First-principles data

Sc4S in R-3m by PET-MAD-S 1.6 (machine-learned potential) -> elastic constant C44 22.23 GPa, Poisson's ratio (Hill average) 0.291, longitudinal speed of sound in a polycrystal 5.804 km/s, transverse speed of sound in a polycrystal 3.149 km/s, elastic Debye temperature 368.9 K
Ag4CuS2 in R-3m, (0001) surface, 14.2 Å film by BEEF-vdW (remark: doubtful: the average over energy may be far from the value at the Fermi level itself, and can even change the other way) -> density of states within about 0.2 eV of the Fermi level 0.456 states/eV per atom
La5Ru2Sn in Fmmm, Y_{La} defect (4-fold site), 1-in-20 replacement by r2SCAN (remark: doubtful: it includes the strain energy of another functional's geometry) -> substitution energy 0.0 eV
ordered In0.5Ga0.5Sb in R3m, Ge_{In} defect (site 2 of 2), 1-in-8 replacement by PBEsol -> density of states within about 0.4 eV of the Fermi level 0.132 states/eV per atom
La8Ge5Te in I-4, Sn_{Ge} defect (site 1 of 2), 1-in-10 replacement by r2SCAN -> lattice constant a 9.483 Å, lattice constant c 9.425 Å, mean distance from the doped site to its 8 nearest neighbours 3.325 Å, change in volume per atom 1.251 %
sodium orthotitanate in P-1, V_{Na}⁰ defect (site 3 of 4), 36-atom supercell by r2SCAN+rVV10 -> net spin moment of the cell 1 μB, largest spin moment on one atom 0.183 μB
zinc-blende GaSb in F-43m, Ni substituting for Ga, 1 in 16 by r2SCAN -> lattice constant a 6.106 Å, mean distance from the doped site to its 4 nearest neighbours 2.497 Å, change in volume per atom -1.234 %
TiTaNbRu3 in P4mm by PBEsol -> formation energy -0.4 eV/atom